Simulation summary

compound & space group & system & theory & remark & result & experiment \\
\hline
RuAlO$_{4}$ & P2$_{1}$/c, monoclinic & N-on-O substitution (next to 2 Al and 1 Ru), on 1 of 24 sublattice sites & r2SCAN+D3(BJ)-ATM & doubtful: the cells may be in different spin or electronic states, so their differences needn't come from the stated change & density of states within about 0.4 eV of the Fermi energy 0.248 states/eV per atom; spin polarisation of the electronic states near the Fermi level 18.11 %; total spin magnetic moment of the cell 14.59 μ_B; maximum site-projected spin moment 1.649 μ_B & - \\
Fe$_{2}$CoPt$_{5}$Ni$_{4}$ & P1, triclinic & - & MACE-MPA-0 (machine-learned potential) & - & E$_{form}$ -0.1 eV atom⁻¹ & - \\
Pd$_{2}$NiAu & R$\bar{3}$m, rhombohedral & (11$\bar{2}$0) face, 8.3 Å thin film & r2SCAN+rVV10 & - & work function Φ 4.8 eV & - \\
Cd$_{2}$SSe & I$\bar{4}$2d, tetragonal & - & PBEsol+D3(BJ) & - & computed maximum bandgap in the neighbourhood of the Fermi energy 0.657 eV; computed E$_{LUMO}$ − E$_{HOMO}$ 0.657 eV & - \\
CoAgAl$_{2}$ & Fm$\bar{3}$m, cubic & (110) face, 4.2 Å thin film & PBEsol+DMFT & - & maximum dynamically screened moment of a d shell in the paramagnetic state 0.381 μ_B; maximum equal-time d-shell moment 1.362 μ_B; quasiparticle mass enhancement 1.432 & - \\
Sc3RuCo2Ga3 & P31m & neutral Ga-on-Co antisite, 27-atom cell & GGA-PBEsol & - & density of states within about 0.4 eV of the Fermi energy 0.735 states/eV per atom; total spin magnetic moment of the cell 0.000 μ_B; maximum site-projected spin moment 0.000 μ_B & - \\
Y$_{2}$IrAuC & P4/mmm, tetragonal & - & HISS & - & elastic stiffness c33 499.5 GPa; elastic stiffness c44 43.22 GPa; ν$_{H}$ 0.281 & - \\
Y$_{4}$AsTe$_{3}$ & I4/mmm, tetragonal & - & GGA-PBEsol & - & bulk modulus K 70 GPa & - \\
Ta3Ru & Fm-3m & (110) surface, 4.5 Å film & PBEsol+DMFT & - & maximum dynamically screened moment of a d shell in the paramagnetic state 0.087 μ_B; maximum equal-time d-shell moment 1.537 μ_B; quasiparticle mass enhancement 1.039 & - \\
K2Li2SeTe & P4mm & Sb substituting for Te, 1 in 4 & GGA-PBEsol & - & computed maximum bandgap in the neighbourhood of the Fermi energy 1.738 eV; computed E$_{LUMO}$ − E$_{HOMO}$ 0.000 eV & - \\
FeNi$_{2}$ & - & thin (001)-oriented layer, t ≈ 9 Å, outermost Fe atoms replaced with Mn & HSE & - & density of states within about 0.2 eV of the Fermi energy 0.211 states/eV per atom; spin polarisation of the electronic states near the Fermi level -4.62 %; maximum site-projected spin moment 4.203 μ_B & - \\
Sc$_{2}$AsSb & P4/mmm, tetragonal & (110) face, 8.4 Å thin film & GGA-PBEsol & - & E$_{surf}$ 0.7 J/m^2 & - \\
MgSc$_{3}$Ru$_{2}$ & P4/mmm, tetragonal & - & optPBE-vdW & doubtful: it includes the strain energy of another functional's geometry & E$_{form}$ -0.5 eV atom⁻¹ & - \\
chalcostibite CuSbS2 & Pnma & V substituting for Sb, 1 in 8 & PBEsol+DMFT & - & maximum dynamically screened moment of a d shell in the paramagnetic state 2.673 μ_B; maximum equal-time d-shell moment 2.933 μ_B & - \\
ScZrPd$_{4}$Ga$_{2}$ & P$\bar{6}$m2, hexagonal & neutral Sc on the Zr site, 32-atom simulation cell & GGA-PBEsol & - & density of states within about 0.4 eV of the Fermi energy 0.564 states/eV per atom & - \\
V2MoCr & Fm-3m & - & rev-vdW-DF2 & - & density of states within about 0.4 eV of the Fermi energy 0.971 states/eV per atom & - \\
Gd3YSc4O12 & Pm & - & r²SCAN & - & E$_{form}$ -3.8 eV atom⁻¹ & - \\
ZrCu$_{4}$Zn & F$\bar{4}$3m, cubic & neutral Cu vacancy defect, 24-atom cell, μ$_{i}$ = μ$_{i}$(pure element) & DFT-LDA & doubtful: it includes the strain energy of another functional's geometry & E$_{f}$ 1.4 eV & - \\
Ba$_{2}$NbN$_{3}$ & C2/c, monoclinic & (001) face, 13.1 Å thin film & HSE & - & EA 1.3 eV & - \\
MgZrGe2O7 & C2 & neutral H interstitial, 33-atom cell & r2SCAN+rVV10 & - & computed maximum bandgap in the neighbourhood of the Fermi energy 2.304 eV; computed E$_{LUMO}$ − E$_{HOMO}$ 2.304 eV & - \\
W2MoCrN4 & P-6m2 & (11-20) surface, 7.0 Å film & r²SCAN & - & mean distance to the closest neighbouring atom 2.051 angstrom; distance between the top and bottom atomic planes of the slab 5.593 angstrom; minimum atomic pair distance r$_{min}$ 1.917 angstrom & - \\
Na$_{3}$Ba$_{3}$AsSb$_{2}$ & P$\bar{6}$2m, hexagonal & (10$\bar{1}$0) face, 14.4 Å thin film & r²SCAN & - & EA 2.0 eV & - \\
InSnBi & F$\bar{4}$3m, cubic & - & GGA-PBEsol & - & elastic stiffness c11 34.11 GPa; elastic stiffness c12 42.33 GPa; elastic stiffness c44 -0.99 GPa & - \\
Ti2Pd2Sn & R-3m & (10-11) surface, 7.4 Å film & r²SCAN & - & density of states within about 0.2 eV of the Fermi energy 0.665 states/eV per atom; spin polarisation of the electronic states near the Fermi level 14.80 %; maximum site-projected spin moment 1.150 μ_B & - \\
Ag$_{2}$CdGeSe$_{3}$Te & Cm, monoclinic & - & r²SCAN & - & volume per atom 28 Å³ per atom & - \\
Zr$_{2}$RhAu$_{6}$ & C2/m, monoclinic & (001) face, 12.5 Å thin film & WC & - & density of states within about 0.2 eV of the Fermi energy 0.538 states/eV per atom & - \\
Cs2CdNiF6 & Fm-3m & neutral F vacancy, 30-atom cell & PBEsol+DMFT & not the ground state & maximum dynamically screened moment of a d shell in the paramagnetic state 1.942 μ_B; maximum equal-time d-shell moment 1.958 μ_B & - \\
cinnabar-type cadmium telluride & P3$_{1}$21, trigonal & - & HSE & - & computed maximum bandgap in the neighbourhood of the Fermi energy 0.860 eV; computed E$_{LUMO}$ − E$_{HOMO}$ 0.860 eV & CdTe (F-43m): band gap 1.45 eV (bulk) \\
Ag$_{3}$Cu$_{4}$ & I4/mmm, tetragonal & (100) face, 4.2 Å thin film & MACE-MPA-0 (machine-learned potential) & - & E$_{surf}$ 1.1 J/m^2 & - \\
VHf2TaC4 & R-3m & (11-20) surface, 7.9 Å film & HSE & - & computed electronic band gap 0.0 eV & - \\
TiIrSi & Pnma, orthorhombic & neutral Ti on the Ir site, 24-atom simulation cell & HSE & doubtful: the average over energy may be far from the value at the Fermi level itself, and can even change the other way & density of states within about 0.4 eV of the Fermi energy 0.401 states/eV per atom & - \\
L12 CoPt$_{3}$ & - & Li-on-Pt substitution, on 1 of 24 sublattice sites & GGA-PBEsol & - & density of states within about 0.4 eV of the Fermi energy 1.272 states/eV per atom; spin polarisation of the electronic states near the Fermi level -45.12 %; total spin magnetic moment of the cell 21.2 μ_B; maximum site-projected spin moment 1.902 μ_B & - \\